Within rev-vdW-DF2, a single carbon solute atom on a substitutional site 4.4 Å below the (110) surface of tungsten (C displaced from the lattice site after relaxation) is found to have a height of C above the clean surface's top atoms of -4.45 Å, a displacement of C from the lattice site of 1.29 Å, a distance from C to the nearest W of 2.13 Å, a Bader charge of C of -1.30 e and a largest displacement of a host atom of 0.26 Å. subsurface interstitial C under the Ru/Si-terminated CsCl-type RuSi(110) surface (1.4 C atoms/nm², lowest-energy site 2.15–4.3 Å below the surface) was studied in rev-vdW-DF2, where its height of C above the clean surface's top atoms equals -3.12 Å, its distance from C to the nearest Si equals 1.83 Å, its distance from C to the nearest Ru equals 2.11 Å and its Bader charge of C equals -1.77 e. Within rev-vdW-DF2, the transition state for diffusion of C into the Rh(111) surface (1.8 C atoms/nm², between its most stable site on the surface and that up to 2.15 Å deep) is found to have a height of C above the clean surface's top atoms of 0.44 Å, a distance from C to the nearest Rh of 1.79 Å and a Bader charge of C of -0.37 e.